First-principles data

Crystal	Symmetry	Method	Result
Au2 O8 Sr5	I4/mmm, tetragonal	r²SCAN	electron occupation of the 5d subshell per gold atom 8.8; centre of gravity of the occupied Au 5d states with respect to the top of the valence band -4.28 eV; electron occupation of the 2p subshell per oxygen atom 5.2; centre of gravity of the occupied O 2p states with respect to the top of the valence band -2.03 eV
monoclinic europium orthoniobate	-	r²SCAN	electron occupation of the 2p subshell per oxygen atom 4.8; centre of gravity of the occupied O 2p states with respect to the top of the valence band -2.41 eV
Hf4 Ti3	P63/m, hexagonal	r²SCAN	electron occupation of the 5d subshell per hafnium atom 3.1; band center ε_5d − EF of occupied Hf states -1.77 eV; electron occupation of the 3d subshell per titanium atom 2.8; band center ε_3d − EF of occupied Ti states -1.37 eV
P3 Si1 Ti2	P-4m2, tetragonal	r²SCAN	electron occupation of the 3d subshell per titanium atom 3.0; band center ε_3d − EF of occupied Ti states -2.39 eV; electron occupation of the 3p subshell per silicon atom 2.8; electron occupation of the 3p subshell per phosphorus atom 3.6; band center ε_3p − EF of occupied P states -3.88 eV
Cs5 In1 Pb8	R-3m, rhombohedral	r²SCAN	electron occupation of the 5p subshell per cesium atom 6.0; centre of gravity of the occupied Cs 5p states with respect to the top of the valence band -9.99 eV; electron occupation of the 5s subshell per indium atom 1.2; centre of gravity of the occupied In 5s states with respect to the top of the valence band -4.91 eV; electron occupation of the 5p subshell per indium atom 1.9; centre of gravity of the occupied In 5p states with respect to the top of the valence band -3.04 eV
Ir4 Ta3 V1	P2/m, monoclinic	r²SCAN	electron occupation of the 5d subshell per tantalum atom 3.9; band center ε_5d − EF of occupied Ta states -3.11 eV; electron occupation of the 3d subshell per vanadium atom 3.9; band center ε_3d − EF of occupied V states -1.70 eV; electron occupation of the 5d subshell per iridium atom 7.9; band center ε_5d − EF of occupied Ir states -3.45 eV
Na2LiIrO4	P2/m	r²SCAN	electron occupation of the 5d subshell per iridium atom 6.4; centre of gravity of the occupied Ir 5d states with respect to the top of the valence band -4.08 eV; electron occupation of the 2p subshell per oxygen atom 5.0; centre of gravity of the occupied O 2p states with respect to the top of the valence band -3.39 eV
Fe1 K1 S3 V1	P21/m, monoclinic	r²SCAN	electron occupation of the 3p subshell per potassium atom 6.0; centre of gravity of the occupied K 3p states with respect to the top of the valence band -14.32 eV; electron occupation of the 3d subshell per iron atom 6.4; centre of gravity of the occupied Fe 3d states with respect to the top of the valence band -3.80 eV; electron occupation of the 3d subshell per vanadium atom 3.7; centre of gravity of the occupied V 3d states with respect to the top of the valence band -1.94 eV
Ag4 Ga5 In2	Immm, orthorhombic	r²SCAN	electron occupation of the 4d subshell per silver atom 9.7; band center ε_4d − EF of occupied Ag states -5.45 eV; electron occupation of the 5s subshell per indium atom 1.3; band center ε_5s − EF of occupied In states -5.00 eV; electron occupation of the 5p subshell per indium atom 1.9; band center ε_5p − EF of occupied In states -3.71 eV
C2 Mn4 P1 Zn1	P-6m2, hexagonal	r²SCAN	electron occupation of the 3d subshell per manganese atom 5.7; band center ε_3d − EF of occupied Mn states -3.01 eV; electron occupation of the 3d subshell per zinc atom 10; band center ε_3d − EF of occupied Zn states -7.32 eV; electron occupation of the 2p subshell per carbon atom 3.5; band center ε_2p − EF of occupied C states -5.15 eV
Ba4 Ca2 Sr3	C2/m, monoclinic	r²SCAN	electron occupation of the 5p subshell per barium atom 6.0; band center ε_5p − EF of occupied Ba states -14.53 eV
Cr1 In3 Pd12	P4/mmm, tetragonal	r²SCAN	electron occupation of the 5p subshell per indium atom 1.9; band center ε_5p − EF of occupied In states -3.66 eV